| Formula | Symmetry | Functional | Magnetic moment [μB per atom] |
|---|---|---|---|
| PbY2CoO6 | P21/c, No. 14 | r²SCAN+U | 0.00 |
| AgCu2SiF8 | P-1, No. 2 | r²SCAN+U | 0.08 |
| Fe5As | C2/m, No. 12 | r²SCAN | 2.25 |
| KCuPuSe2S | P21/m, No. 11 | r²SCAN+rVV10 | 0.00 |
| Ra4ZrRu3O12 | R-3m, No. 166 | r²SCAN | 0.00 |
| Sr6Sb2PS | P21/c, No. 14 | r²SCAN+rVV10 | 0.10 |
| Ti6MoIn5 | C2/m | r²SCAN | 0.00 |
| Pu5Pb4 | P63/mcm, No. 193 | r²SCAN | 3.25 |
| BaU2Te5 | I4/mcm, No. 140 | r²SCAN+rVV10 | 0.00 |
| TlBe2MoF8 | R-3, No. 148 | r²SCAN+U | 0.25 |
| ScFe6Ge4 | R-3m, No. 166 | r²SCAN | 0.00 |
| Ba2CrPaS6 | P21/c, No. 14 | r²SCAN | 0.00 |
| U3Ni3Sb4 | I-43d, No. 220 | r²SCAN | 0.60 |
| TaMnZn | R-3m, No. 166 | r²SCAN | 0.00 |
| Li5Mn3Cr2O10 | P-1, No. 2 | r²SCAN+U | 0.00 |
| Li6CuCl8 | I4/mmm, No. 139 | r²SCAN | 0.00 |